DFT results

1. Ta3AsP2 (P-6m2), (11-20) surface, 8.3 Å film: HSE06 calculated E_gap 0.00 eV
2. Ir₂ErSi₂(100) slab (#139), 4.0 Å film: r2SCAN net spin moment 0.63 μ_B/atom
3. AgSrSi (#119): r2SCAN N(E) within ~0.4 eV of EF 0.522 states/eV per atom
4. beryllium hydride(110) slab (#122), 8.3 Å film: HSE06 calculated E_gap 5.31 eV
5. Zn₂IrSr (#166): HSE03 N(E) within ~0.2 eV of EF 0.473 states/eV per atom, mean carrier speed at the Fermi energy 5.156 10⁵ m/s
6. In₂CuSe₃Cl(010) slab (#8), 10.2 Å film: HSE06 calculated direct gap Eg,dir 1.856 eV
7. InZnAuBa (#160): PBEsol N(E) within ~0.2 eV of EF 0.738 states/eV per atom, mean carrier speed at the Fermi energy 3.860 10⁵ m/s, arithmetic mean of the Voigt and Reuss shear moduli 18.75 GPa, aggregate Young's modulus Y (VRH) 49.80 GPa, c11 92.12 GPa, c12 44.41 GPa
8. In₆YLa₅ (#71): r2SCAN mean atomic volume 30.1 Å3/atom
9. Ti2Al (P-62m), neutral Ti vacancy (next to 6 Al and 6 Ti), 36-atom cell: HSE06 N(E) within ~0.4 eV of EF 0.545 states/eV per atom
10. VCrP₂O₈F₂ (#2), neutral Cr antisite on the P site, 28-atom cell: SCAN0 calculated widest band gap in the vicinity of the Fermi level 3.246 eV, calculated energy gap between occupied and unoccupied states 3.246 eV, net spin magnetisation per cell 7 μ_B, maximum local spin moment 2.849 μ_B
11. La3N2S (P-3m1), neutral N vacancy, 24-atom cell: SCAN+rVV10 N(E) within ~0.4 eV of EF 0.385 states/eV per atom
12. Pd6Sn2Te (P-62m), neutral Sn vacancy, 27-atom cell: HISS N(E) within ~0.4 eV of EF 0.236 states/eV per atom
13. Al₂AuPtLa(100) slab (#129), 4.4 Å film: r2SCAN surface energy γ 1.19 J/m²
14. AuCsTe₂Se (#15), neutral Te vacancy, 40-atom cell, from the pure elements: LDA (remark: doubtful: it includes the strain energy of another functional's geometry) formation energy 0.59 eV
15. Ag₂K₃F₇ (#68), Cu dopant on an Ag site, 1 in 4: PBEsol (remark: doubtful) substitution energy -1.41 eV
16. Al₄Cu₃Pt₂ (#10), neutral Cu vacancy (next to 5 Al, 2 Cu and 3 Pt), 36-atom cell, from the pure elements: r2SCAN formation energy 0.45 eV